DFT results

crystal; space group; case; functional; density of states N(E) averaged over approximately EF ± 0.2 eV [states/eV per atom]
NbPt₃Al₂; P4/mmm; (101) surface, 5.5 Å film; PBEsol; 0.553